First-principles data

Crystal & Symmetry & Method & Remark & ΔH_mix relative to CuInTe2 (I-42d) and CuTlTe2 (I-42d) [meV atom⁻¹] \\
\hline
Cu2TlInTe4 & C2, no. 5 & SOGGA & doubtful: it includes the strain energy of another functional's geometry & 0.505 \\
Cu4TlIn3Te8 & C2, no. 5 & DFT (PBEsol) & - & 0.617 \\